DFT results

## ordered Hg0.6Mg0.4Se [No. 160]
r2SCAN meta-GGA results
mass per unit volume: 6.146 g/cc
mean nearest-neighbour (NN) spacing: 2.624 Å
cell parameter a: 4.313 Å
lattice parameter c: 52.60 Å
mean distance d_avg of the 4 nearest atoms from the Mg site: 2.598 Å

## Pb2SnNbO6 [R3m]
r2SCAN meta-GGA results
mass per unit volume: 8.499 g/cc
mean nearest-neighbour (NN) spacing: 2.084 Å
cell parameter a: 5.870 Å
lattice parameter c: 14.18 Å
mean distance d_avg of the 6 nearest atoms from the Sn site: 2.135 Å

## AgLi3Cl4 [No. 160]
HSE06 hybrid DFT results
mass per unit volume: 2.522 g/cc
mean nearest-neighbour (NN) spacing: 2.390 Å
cell parameter a: 3.953 Å
lattice parameter c: 39.49 Å
mean distance d_avg of the 4 nearest atoms from the Ag site: 2.587 Å

## Al2InPdBa [No. 107]
r2SCAN meta-GGA results
mass per unit volume: 5.719 g/cc
mean nearest-neighbour (NN) spacing: 2.798 Å
cell parameter a: 4.556 Å
lattice parameter c: 11.54 Å
mean distance d_avg of the 2 nearest atoms from the Al site: 2.554 Å

## AlScSi2O7 [No. 5]
r2SCAN meta-GGA results
mass per unit volume: 3.475 g/cc
mean nearest-neighbour (NN) spacing: 1.688 Å
cell parameter a: 6.307 Å
cell parameter along the b axis: 8.121 Å
lattice parameter c: 4.583 Å
lattice parameter β (conventional cell): 102.2 deg

## RuMnNb2 [No. 225]
r2SCAN meta-GGA results
mass per unit volume: 9.443 g/cc
mean nearest-neighbour (NN) spacing: 2.693 Å
cell parameter a: 6.218 Å
mean distance d_avg of the 8 nearest atoms from the Nb site: 2.693 Å

## ScTiCu4GeAl [No. 123]
r2SCAN meta-GGA results
mass per unit volume: 6.656 g/cc
mean nearest-neighbour (NN) spacing: 2.601 Å
cell parameter a: 4.240 Å
lattice parameter c: 6.198 Å
mean distance d_avg of the 8 nearest atoms from the Ge site: 2.679 Å

## Ir2LaMgGe2 [No. 164]
r2SCAN meta-GGA results
mass per unit volume: 10.17 g/cc
mean nearest-neighbour (NN) spacing: 2.665 Å
cell parameter a: 4.314 Å
lattice parameter c: 7.018 Å
mean distance d_avg of the 7 nearest atoms from the Ir site: 2.605 Å

## Ba2TiGeO6 [Fm-3m]
GGA-PBEsol results
mass per unit volume: 6.702 g/cc
mean nearest-neighbour (NN) spacing: 2.117 Å
cell parameter a: 7.866 Å
mean distance d_avg of the 12 nearest atoms from the Ba site: 2.781 Å

## SnAg2Cu2Sb [No. 99]
r2SCAN meta-GGA results
mass per unit volume: 8.860 g/cc
mean nearest-neighbour (NN) spacing: 2.654 Å
cell parameter a: 4.061 Å
lattice parameter c: 6.630 Å
mean distance d_avg of the 9 nearest atoms from the Cu site: 2.801 Å

## Ba6NaCd2In3 [Immm]
GGA-PBEsol results
mass per unit volume: 5.299 g/cc
mean nearest-neighbour (NN) spacing: 3.592 Å
cell parameter a: 5.926 Å
cell parameter along the b axis: 8.426 Å
lattice parameter c: 17.78 Å
mean interatomic distance between cadmium and its 8 nearest neighbouring atoms: 3.588 Å

## AuBa2 [No. 139]
r2SCAN meta-GGA results
mass per unit volume: 6.229 g/cc
mean nearest-neighbour (NN) spacing: 3.429 Å
cell parameter a: 4.061 Å
lattice parameter c: 15.24 Å
mean distance d_avg of the 8 nearest atoms from the Au site: 3.429 Å

## Al5Cu3 [No. 38]
r2SCAN meta-GGA results
mass per unit volume: 4.812 g/cc
mean nearest-neighbour (NN) spacing: 2.547 Å
cell parameter a: 2.889 Å
cell parameter along the b axis: 7.506 Å
lattice parameter c: 10.36 Å
mean distance d_avg of the 12 nearest atoms from the Cu site: 2.699 Å

## ordered Sr0.75Ca0.25O2 [No. 3]
HSE06 hybrid DFT results
mass per unit volume: 4.110 g/cc
mean nearest-neighbour (NN) spacing: 1.811 Å
cell parameter a: 7.054 Å
cell parameter along the b axis: 3.810 Å
lattice parameter c: 7.318 Å
lattice parameter β (conventional cell): 117.7 deg

## AlIr2HfY [No. 119]
r2SCAN meta-GGA results
mass per unit volume: 11.45 g/cc
mean nearest-neighbour (NN) spacing: 2.722 Å
cell parameter a: 4.109 Å
lattice parameter c: 11.66 Å
mean distance d_avg of the 8 nearest atoms from the Hf site: 2.759 Å

## ordered Al0.5In0.5As0.5Sb0.5 [No. 160]
r2SCAN meta-GGA results
mass per unit volume: 4.861 g/cc
mean nearest-neighbour (NN) spacing: 2.558 Å
cell parameter a: 4.348 Å
lattice parameter c: 21.19 Å
mean distance d_avg of the 4 nearest atoms from the In site: 2.704 Å

## In3VNb2Hf6 [No. 65]
GGA-PBEsol results
mass per unit volume: 11.46 g/cc
mean nearest-neighbour (NN) spacing: 2.906 Å
cell parameter a: 4.884 Å
cell parameter along the b axis: 14.65 Å
lattice parameter c: 6.694 Å
mean distance d_avg of the 8 nearest atoms from the V site: 2.871 Å

## Cd2SnSiAs4 [I-42m]
r2SCAN meta-GGA results
mass per unit volume: 5.344 g/cc
mean nearest-neighbour (NN) spacing: 2.478 Å
cell parameter a: 5.829 Å
lattice parameter c: 12.28 Å
mean distance d_avg of the 4 nearest atoms from the Si site: 2.381 Å

## LaCuAs2 [R-3m]
GGA-PBEsol results
mass per unit volume: 7.189 g/cc
mean nearest-neighbour (NN) spacing: 2.719 Å
cell parameter a: 4.333 Å
lattice parameter c: 15.01 Å
mean distance d_avg of the 6 nearest atoms from the Cu site: 2.596 Å

## In5As4Sb [I-4m2]
r2SCAN meta-GGA results
mass per unit volume: 5.547 g/cc
mean nearest-neighbour (NN) spacing: 2.673 Å
cell parameter a: 4.391 Å
lattice parameter c: 30.92 Å
mean distance d_avg of the 4 nearest atoms from the In site: 2.686 Å

## GaAsO3 [No. 160]
r2SCAN meta-GGA results
mass per unit volume: 5.135 g/cc
mean nearest-neighbour (NN) spacing: 1.828 Å
cell parameter a: 5.452 Å
lattice parameter c: 7.259 Å
mean distance d_avg of the 6 nearest atoms from the Ga site: 2.028 Å

## HfZrO4 [Pmmn], 2 + 2 superlattice
r2SCAN meta-GGA results
mass per unit volume: 8.249 g/cc
mean nearest-neighbour (NN) spacing: 2.067 Å
cell parameter a: 3.589 Å
cell parameter along the b axis: 3.589 Å
lattice parameter c: 10.43 Å
mean interatomic distance between hafnium and its 4 nearest neighbouring atoms: 2.063 Å

## Pt4InHf5 [No. 12]
GGA-PBEsol results
mass per unit volume: 14.39 g/cc
mean nearest-neighbour (NN) spacing: 2.688 Å
cell parameter a: 13.78 Å
cell parameter along the b axis: 4.552 Å
lattice parameter c: 7.840 Å
lattice parameter β (conventional cell): 123.0 deg

## NiCaSi [No. 129]
r2SCAN meta-GGA results
mass per unit volume: 3.820 g/cc
mean nearest-neighbour (NN) spacing: 2.542 Å
cell parameter a: 4.080 Å
lattice parameter c: 6.625 Å
mean distance d_avg of the 4 nearest atoms from the Si site: 2.331 Å